Within rev-vdW-DF2, PF$_3$ adsorbed on Rh(111) with an P precoverage of 6.0 nm⁻² (1.01 nm² cell) is found to have a nearest-neighbour P_ads–Rh_surf distance of 2.17 Å and a r(F–P) within the adsorbate of 1.58 Å.